We ran DFT-PBEsol on monoclinic Pb7Se5Te2 [C2/m] and found that its lattice constant a is 7.584 Å, its lattice constant b is 4.384 Å and its lattice constant c is 25.18 Å.
When the (010) surface of Sc3As2 [Pnma] (5.8 Å film) is calculated with r2SCAN+D3(BJ) (remark: doubtful: it includes the strain energy of another functional's geometry), the surface energy is 1.78 J/m².